Calculated properties

formula; symmetry; system; functional; remark; result
o-phase Hf0.5Zr0.5O2 with W(001) top and bottom electrodes; -; "F on O's site (2.1 Å into the orthorhombic Hf0.5Zr0.5O2 from the electrode's outer plane that the polarization points towards; nearest its centre are F at 0.0 Å, Hf at 2.2 Å and W at 2.2 Å) in a stack"; PBEsol on r2SCAN geometries; "atoms' shifts narrowly missed their lab check; one small model of the interface"; "initial-state O 1s binding-energy shift caused by the defect (mean over 2 atoms 3.1 Å from the defect's centre) 0.01 eV; initial-state O 1s binding-energy shift caused by the defect (one atom 3.3 Å from the defect's centre) 0.05 eV; initial-state Zr 3d binding-energy shift caused by the defect (mean over 2 atoms 3.4 Å from the defect's centre) 0.05 eV; initial-state W 4f binding-energy shift caused by the defect (one atom 3.5 Å from the defect's centre) 0.00 eV; initial-state W 4f binding-energy shift caused by the defect (mean over 2 atoms 3.9 Å from the defect's centre) -0.01 eV; initial-state O 1s binding-energy shift caused by the defect (mean over 2 atoms 3.9 Å from the defect's centre) 0.06 eV"
an extra Mo atom in amorphous Y2O3; -; charge +4, mean over cells' lowest sites; r²SCAN; "this method missed its lab check; a learned potential made the glass"; distance from Mo to its nearest atom 1.90 Å
pristine (0001) surface of hexagonal La2O3; -; ordered monolayer of the thiol C12H26S (R-SH → RS* + H*, R = dodecyl, H* on a surface anion), 2.99 molecules per nm², 2 per cell; rev-vdW-DF2; "this kind of calculation missed its lab check; includes a rearrangement of the surface"; monolayer thickness (from the uncoated surface's top atom to the molecules', not counting H) 10.1 Å
reaction HfCp2* → Hf(cyclo[CCHCHCHCH])(Cp)* + H* on Hf/N-terminated HfN(100); -; -; optB88-vdW//rev-vdW-DF2; this method puts whole depositions too far uphill; reaction energy (each species adsorbed separately) -0.75 eV
ZB GaAs; -; Fe at an interstitial site, net spin 4 μB at charge +2 and 3 μB at charge +1, in a metastable form at charge +2; DD-r2SCAN; one charge would lose its carrier to a band; "mass-weighted displacement ΔQ between the charge states (+2/+1) 2.42 amu^½ Å; largest displacement of an atom between the charge states (+2/+1) 0.17 Å"
titanium silicide TiSi2; Cmcm; Cl diffusing interstitially, on the way Cl takes a site of Si and pushes that atom out; r2SCAN+rVV10 on rescaled r2SCAN geometries; "not checked against measurements; one hop wasn't confirmed by a DFT saddle, so a barrier may be higher; reaching this path from the most stable site may cost more"; "migration barrier for diffusion in three dimensions (without zero-point energy) 1.48 eV; migration barrier for diffusion in three dimensions (with zero-point energy from r2SCAN) 1.45 eV"
BF3 adsorbed on hydroxylated β-Ga2O3(010), with 5.8 terminal OH and 5.8 bridging OH per nm²; -; coverage 0.73 per nm², intact; rev-vdW-DF2//r2SCAN+rVV10; "not checked against measurements; a bond of the surface opens"; adsorption energy (negative if bound) -1.33 eV
amorphous In-Zn mixed oxide with a molar In-to-Zn ratio of 2:1; -; "O atom (bonded to 4 In; 3.41 Å from the defect) at an O vacancy with one H 4.4 Å away (charge -1; as H on metal; the missing O was bonded to 2 In and 2 Zn; the metals nearest to the vacant site are In at 1.8 Å, In at 2.0 Å, Zn at 2.2 Å, Zn at 3.2 Å and In at 3.5 Å)"; LAK on r2SCAN geometries; "such values missed their lab check; a learned potential made the glass; the structure isn't a minimum in HSE06; it may ionize in a larger cell; metals trap two of the electrons, and in HSE06 such forms are almost never as stable as charge +1; the sign means little, as η is near 1"; quadrupole coupling C_Q of ¹⁷O 1.67 MHz
hydroxyl-terminated MgO(111) slab (13.1 bridging OH/nm²) that has adsorbed 2.2 HCl/nm²; -; 0.92 nm² cell; r2SCAN+rVV10; -; "mean Bader charge before the modification (surface O bonded to 1 H of the added atoms) -1.43 e; mean Bader charge after the modification (surface O bonded to 1 H of the added atoms) -1.37 e; mean length of the intact back bonds to Mg before the modification (surface O bonded to 1 H of the added atoms) 2.015 Å; mean length of the intact back bonds to Mg after the modification (surface O bonded to 1 H of the added atoms) 2.253 Å"
interstitial Bi in amorphous Ti47N33O20; -; relaxed from the largest voids, mean over sites; r²SCAN; a learned potential made the glass; "Bader charge of Bi (at rest) -0.90 e; Bader volume of Bi (at rest) 32.1 Å³; magnetic moment of Bi (at rest) 0 μB; distance from Bi to its nearest atom (at rest) 2.74 Å"
amorphous indium gallium zinc oxide with an atomic ratio of In:Ga:Zn = 1:4:1; -; "In atom (with a share of the trapped electrons; neighbours O at 2.07, 2.19, 2.24 and 2.32 Å; nearest metal Ga at 2.61 Å; 3.93 Å from the defect) at interstitial H (charge -1; as a hydroxyl; nearest metals Ga at 2.3 Å, Ga at 2.4 Å, Ga at 2.6 Å, Ga at 2.7 Å and Ga at 2.8 Å)"; r²SCAN; "a learned potential made the glass; metals trap two of the electrons, and in HSE06 such forms are almost never as stable as charge +1; includes a lasting rearrangement of the glass"; gain of s electrons in the atom's sphere (relative to the same atom without the defect) 0.08
formation of ScI2* and I* from ScI3* on the Al/Sc-terminated Al3Sc(111) slab at an initial coverage of 10.3 Sc* per nm²; -; 1.16 nm² cell; RPBE//rev-vdW-DF2; "an adsorbed state may be short-lived; it may split as it lands; the saddle has no imaginary mode on a rigid slab; may include the slab's own magnetism"; activation barrier from the adsorbed reactant 0.48 eV
amorphous Al2O3 on β-Ga2O3(-201); -; "Al atom (bonded to 1 H at 1.69 Å and 3 O at 1.77 to 1.78 Å; bonded to the added H; 0.5 Å into the amorphous Al2O3 from the interface) at an O vacancy with added 2 H (charge +2; 0.6 Å into the amorphous Al2O3 from the interface) in a stack"; r2SCAN ΔSCF on HSE06 geometries; "atoms' shifts narrowly missed their lab check; one small model of the interface; the glass has partly ordered; atoms move off their sites; the frozen core made Al's shifts 12% off in test molecules"; core-level Al 2p binding-energy shift (relative to the mean line inside the amorphous Al2O3 without the defect) 0.70 eV
bixbyite In2O3; -; defect pair of a Zn atom occupying an In lattice site and an In monovacancy, on the In site with 6 O neighbours at a mean 2.18 Å and the In site with 6 O neighbours at a mean 2.19 Å, net spin 2 μB at charge 0 and 1 μB at charge -1; HISS; "a lower electronic state was found; the host also self-traps holes; such barriers missed their lab check, and real ones can be far lower"; Marcus capture barrier (hole capture at charge -1) 0.01 eV
NbSi2; P6222; V migration by the vacancy mechanism, on Nb's site, paired with a vacancy of Nb, rich limits set by the pure elements or spontaneous vacancies, ignoring other compounds; r²SCAN; "this method missed its lab check; an upper bound; diffusion in real samples may be far faster"; "activation energy of diffusion with equilibrium vacancies (Nb-rich) 8.85 eV; activation energy of diffusion with equilibrium vacancies (Si-rich) 7.25 eV"
CoSi2; Fm-3m; randomly placed interstitial C atoms, 5.8 per 100 lattice sites, begun on the site that a DFT search chose; GGA-PBEsol; the interstitials may not be on their most stable site; "change in energy per interstitial (if begun instead on the site that a learned potential chose) 0.21 eV; change in energy per interstitial (if begun instead near sites of Co, with those atoms pushed between the sites) 0.13 eV"